Computed values

We ran rev-vdW-DF2//r2SCAN+rVV10 on the etch step (*Si)SiF3 + F2(g) → *SiF + SiF4(g) (F2 breaking the last Si-Si back bond; once the site has reacted with 2 F2) on (100)-(2×1) Si0.5Ge0.5 with one F on each dimer atom (starting site geometry: one Si bound to F (1.56 Å), F (1.59 Å), F (1.60 Å) and Si (2.34 Å), cell area: 1.22 nm²) (remark: not checked against measurements; one random arrangement of the alloy) and found that its energy of adsorption before the reaction step (negative if bound) is -0.14 eV.

We ran HSE06 (partly with r2SCAN force constants) + T-matrix and Boltzmann transport on Pt_Al in wurtzite AlN (q = +1, S = 2/2, without phonon–carrier scattering, orientational average) (remark: the same calculation in r2SCAN missed its lab check on dopants that give free carriers; the defect's scattering is probably a little low; leaves out scattering by the defect's spin or reorientation) and found that its defect density threshold for 10% suppression of κph at T = 300 K is 1.5e+18 cm⁻³ and its defect density threshold for 50% suppression of κph at T = 300 K is 3.5e+19 cm⁻³.

When SiH(CH3)3 on Ru(0001) precovered with C5HF6O2 (hfac) at 1.3 per nm² (1.59 nm² cell, hfac: hexafluoroacetylacetonate) is calculated with r2SCAN+rVV10//rev-vdW-DF2 (remark: the same calculation in rev-vdW-DF2 missed its lab check on clean surfaces; an adsorbed state may be short-lived; it may split as it lands), the adsorption energy E_ads (negative = bound) is -1.47 eV.

When a Si dangling bond (backed by three Si) with added NH2 near the interface of HfO2 on Si(001) (0.7 Å into the Si from interface 2, the lower (001) face of Si against HfO2) is calculated with HSE06 (remark: one site in one model; the site was built around H, so may be tight; a lower structure may be missing; the passivant also bonds to other atoms; its depth differs with its charge; not checked against measurements), the binding energy of NH2 at the defect relative to a free NH2 radical (positive if bound), same charge 0 before and after is 4.76 eV, the binding energy relative to the gas-phase NH2 radical (positive when bound), Fermi energy at the VBM of Si is 4.76 eV, the passivation energy relative to a free NH2 radical (positive for binding), mid-gap Fermi level in Si is 4.24 eV and the binding energy (positive if bound) relative to a free NH2 radical, Fermi level at the CBM of Si is 3.68 eV.

We ran LAK ΔSCF on r2SCAN geometries on an O atom (neighbours Zn at 2.01 Å (which has 4 O), Zn at 2.01 Å (5 O), In at 2.14 Å (6 O), In at 2.22 Å (6 O); 3.49 Å from the defect) at an O vacancy holding one H (charge +1; as H on metal; the missing O was bonded to 2 In and 2 Zn; nearest metals Zn at 1.9 Å, In at 2.1 Å, In at 2.2 Å, Zn at 2.7 Å and Zn at 3.4 Å) in amorphous indium-zinc oxide (1:2 In:Zn) (remark: not checked against measurements; a learned potential made the glass; includes a lasting rearrangement of the glass; without the cell's charged background, about 0.2 eV higher per unit of positive charge) and found that its O 1s core-level shift (CLS) from the mean O binding energy in the pristine film is -0.23 eV.

When the recoil ejection of H from the surface of clean Cu(111) surface after addition of 9.1 H/nm² (primary knock-on atom H in the topmost position, 3 H–Cu bonds to the slab, directed along the normal toward vacuum, 0.66 nm² cell, 0 K) is calculated with RPBE on r2SCAN geometries (remark: the same calculation in r2SCAN missed its lab check on differences between elements' cohesive energies), the rigid dissociation energy for loss of neutral H (no atoms relaxed) is 2.31 eV.

When a surface O atom (bonded to H and In, and to Zn of the adsorbate; donating an H bond to O; 2.1 Å below the adsorbate-free surface's top heavy atom) beside the adsorbed product of the step O-H* + O-ZnEt* → (O)2Zn* + C2H6 (earlier: ZnEt2 binds at O-H and loses Et as C2H6) on a-InGaZnO4 functionalized with OH at 6.9 groups/nm² (θ = 0.86 nm⁻²) is calculated with PBEsol ΔSCF on r2SCAN+rVV10 geometries (remark: its lab check passed, but had no case like this; one small patch, and a learned potential made the glass; the surface is metastable, as it has a lower form; the product may have lower forms), the O 1s BE (vs. E_vac of the adsorbate-free surface, one-point calibration to experiment) is 535.98 eV and the XPS chemical shift of O 1s from the substrate component is 1.34 eV.

When an O atom (neighbours Ga at 1.91 Å (which has 5 O), In at 2.06 Å (5 O), In at 2.15 Å (5 O); 3.54 Å from the defect) at an O vacancy (charge 0; the missing O was bonded to 1 In, 2 Ga and 1 Zn; nearest metals Ga at 1.5 Å, Zn at 1.8 Å, In at 2.3 Å, Ga at 2.8 Å and Zn at 3.1 Å) in amorphous mixed oxide of indium, gallium and zinc in the atomic proportions 1:4:1 (broadening = 1 eV, energy calibrated to expt. ZnO peak) is calculated with LAK with a full core hole on r2SCAN geometries (remark: such values missed their lab check; a learned potential made the glass), the leading-edge position of the O K-edge XAS at σ_abs = 0.25 Mb is 531.35 eV, the center of gravity of the O K-edge absorption from 528 to 548 eV is 538.97 eV, the O K-edge NEXAFS peak position (1st of 2) is 532.7 eV and the O K-edge XAS peak position (peak 2 of 2) is 540.3 eV.